Calculations on TlLa4Se3 (I4/mmm) with PBEsol yield a formation energy of -1.6 eV per atom.
Calculations on double perovskite La2LiO6Ta with HSE06 yield a formation energy of -3.2 eV per atom.
Calculations on AuBe5-type HfNi5 with OFR2 yield a formation energy of -0.3 eV per atom.
With HSE06+D3, we obtain for GeHfO3 (R-3) a formation energy of -2.5 eV per atom.
With r2SCAN+rVV10, we obtain for Co4Ni3 (P6_3/m) a formation energy of 0.0 eV per atom.
With r2SCAN+rVV10, we obtain for Te7Y4 (C2/m) a formation energy of -1.5 eV per atom.
With r²SCAN, we obtain for HgIn4Te3 (C2/m) a formation energy of -0.3 eV per atom.
Calculations on F5Mn3O (C2/m) with r2SCAN+U yield a formation energy of -2.7 eV per atom.
Calculations on CHf2Sn MAX phase with r²SCAN yield a formation energy of -0.8 eV per atom.
With r²SCAN, we obtain for AlAu2GaO4 (P-3m1) a formation energy of -1.7 eV per atom.
With r2SCAN+rVV10, we obtain for AsCuGa2Te2 (I-4m2) a formation energy of -0.3 eV per atom.
With r²SCAN, we obtain for CeGe3Ti (P6_3/mmc) a formation energy of -0.7 eV per atom.